Computed values

Al2SrAs2 (P63/mmc, no. 194) was studied in hybrid DFT (HSE06), where its computed direct band gap equals 1.42 eV.